## one Se atom on free-standing graphene with a four-atom hole (one C and its three neighbours)
HSE06-D3(BJ) on r2SCAN+rVV10 geometries results
remark: r2SCAN+rVV10 missed the one such barrier measured; bonds of the sheet break open; partly strain, at r2SCAN+rVV10's lattice constant
energy relative to the free atom (at the transition state for passing through): -3.54 eV

## one Ti atom on free-standing pristine monolayer 1H-WSe2, at 2% biaxial tension
r2SCAN+rVV10 results
remark: this method missed its lab check
energy relative to the free atom (at the transition state for passing through): -1.14 eV
energy relative to bulk Ti (at the transition state for passing through): 3.74 eV